non-crystalline InGaZnO4, O atom (bonded to 3 In and 1 Zn; 3.44 Å from the defect) at an O vacancy holding one H (charge +1; as H on metal; the missing O was bonded to 1 In, 1 Ga and 1 Zn; nearest metals Ga at 2.0 Å, Zn at 2.0 Å, In at 2.5 Å, Zn at 3.2 Å and In at 3.4 Å) | LAK on r²SCAN geometries (remark: such values missed their lab check; a learned potential made the glass) | quadrupole coupling C_Q of ¹⁷O: 3.98 MHz